{"compound": "Sn₄AgAuPtCo", "space_group": "Cm", "method": "PBEsol", "volume [A^3/atom]": 20.1}
{"compound": "SnPt₄Sc₅", "space_group": "P4/mmm", "system": "+1.6% uniaxial strain along [100]", "method": "MACE-MPA-0 (machine-learned potential)", "volume [A^3/atom]": 19.1}
{"compound": "Co5Ge", "space_group": "P-3m1", "method": "SCAN+rVV10", "magnetization M [μ_B/atom]": 1.44}
{"compound": "B₂NP", "space_group": "Pmn2₁", "method": "PBEsol", "E_f [eV/atom]": -0.41}
{"compound": "Ba4Co", "space_group": "Pm-3m", "method": "r2SCAN", "density of states within about 0.2 eV of the Fermi energy [states/eV per atom]": 1.357, "isotropic shear modulus μ (Hill approximation) [GPa]": 7.74, "VRH Young's modulus [GPa]": 18.66, "elastic stiffness coefficient c11 [GPa]": 18.58, "elastic stiffness coefficient c12 [GPa]": 6.58, "elastic stiffness coefficient c44 [GPa]": 9.17}
{"compound": "CuCo", "space_group": "P3m1", "method": "MACE-MPA-0 (machine-learned potential)", "volume [A^3/atom]": 11.4}
{"compound": "C₁₄H₁₂CoN₂O₁₀", "space_group": "P1̄", "system": "at 8 GPa", "method": "HSE06", "magnetization M [μ_B/atom]": 0.03}
{"compound": "Au2AgCu2Sn2", "space_group": "C2/m", "system": "on the lattice of Au2AgCu2Ga2", "method": "BEEF-vdW", "density of states within about 0.2 eV of the Fermi energy [states/eV per atom]": 0.256}
{"compound": "Zn₄Ag₃Mn", "space_group": "P4/mmm", "method": "PBEsol", "magnetization M [μ_B/atom]": 0.33}
{"compound": "wurtzite zinc(II) sulfide", "space_group": "P6₃mc", "system": "started as wurtzite", "experimental value": "band gap 3.91 eV (2H, 2 K, gap at Gamma)", "method": "HSE06", "calculated VBM–CBM gap [eV]": 3.45}
{"compound": "Hf₄CN₂", "space_group": "P1", "system": "P1 order with 75% unlike pairs", "method": "HISS", "remark": "doubtful: it includes the strain energy of another functional's geometry", "energy relative to the C2/m ordering [meV atom⁻¹]": -24.14}
{"compound": "SnAu₅Mg", "space_group": "P4/mmm", "method": "PET-OMat-S (machine-learned potential)", "remark": "without LO-TO splitting", "top zone-centre optical mode [1/cm]": 207}
{"compound": "Cu₃FeC₆N₆", "space_group": "P3̄1m", "system": "-1.5% biaxial strain in the (11-20) plane", "method": "vdW-DF2", "density of states within about 0.4 eV of the Fermi energy [states/eV per atom]": 0.491, "spin polarization around the Fermi energy [%]": -34.01, "maximum local spin moment [Bohr magnetons]": 0.546}
{"compound": "Y₆O₆TeS₂", "space_group": "P3̄1m", "system": "on the lattice of Sm6O6TeS2", "method": "HSE06", "calculated VBM–CBM gap [eV]": 2.92}
{"compound": "PbAgSeF", "space_group": "P4/nmm", "method": "r2SCAN", "elastic stiffness coefficient c13 [GPa]": 50.15, "elastic stiffness coefficient c33 [GPa]": 74.09, "elastic stiffness coefficient c44 [GPa]": 23.89, "Voigt-Reuss-Hill Poisson ratio ν_VRH": 0.339, "longitudinal sound speed in the polycrystalline material [km/s]": 3.339, "speed of sound (shear waves, polycrystal) [km/s]": 1.649}
{"compound": "SnHf₄S₃Se₇", "space_group": "P3m1", "system": "+1.6% uniaxial strain along [1-100]", "method": "LDA", "remark": "doubtful: the gap is so narrow that the bands may be crossed or inverted", "calculated VBM–CBM gap [eV]": 0.08}
{"compound": "ScLi₃As₂", "space_group": "P3̄m1", "method": "HSE06", "bulk modulus [GPa]": 62}
{"compound": "AlLaBaO₄", "space_group": "Imma", "method": "HSE06", "calculated lowest direct bandgap [eV]": 3.511}
{"compound": "Al₃NiRu₂", "space_group": "P4/mmm", "system": "+1.6% uniaxial strain along [001]", "method": "r2SCAN", "mean transverse strain ε_trans [%]": -0.463}
{"compound": "Hg₅ZnBe₂S₈", "space_group": "C2", "method": "r2SCAN", "volume [A^3/atom]": 21.7}
{"compound": "Pd₂Pt₅Nb", "space_group": "I4/mmm", "method": "PBEsol", "volume [A^3/atom]": 15.1}
{"compound": "CS2", "space_group": "P42/mnm", "system": "at 4 GPa", "method": "optB88-vdW", "volume [A^3/atom]": 20.1}
{"compound": "Ni₃CoS₄", "space_group": "P4̄3m", "method": "r2SCAN", "volume [A^3/atom]": 16.4}
{"compound": "GaCuSi₂O₆", "space_group": "R3", "system": "+2% biaxial strain in the (0001) plane", "method": "LDA", "calculated lowest direct bandgap [eV]": 0.704}